compound; case; theory; remark; result
H interstitial near the amorphous HfO2/amorphous In3GaZn2O8 interface; 0.1 Å into the amorphous HfO2 from interface 2, bonded to 1 O at charge +1, bonded to 1 Hf + 1 In at charge -1; HSE06; "one site in one model; one charge is only metastable; this method missed its lab check"; "(+1/0) charge transition level above the VBM of amorphous In3GaZn2O8 5.37 eV; (+1/0) charge transition level below the CBM of amorphous In3GaZn2O8 -3.11 eV; (+1/0) charge transition level above the VBM of amorphous HfO2 5.34 eV; (+1/0) charge transition level below the CBM of amorphous HfO2 0.22 eV"
O vacancy in the vicinity of the a-In3GaZn2O8/a-Al2O3 interface; 0.4 Å into the amorphous In3GaZn2O8 from interface 1; TASK; "one site in one model; one charge is only metastable; the glass itself may hold the carrier; a lower structure may be missing; the same calculation in HSE06 missed its lab check"; (+2/+1) charge transition level above the VBM of amorphous In3GaZn2O8 2.80 eV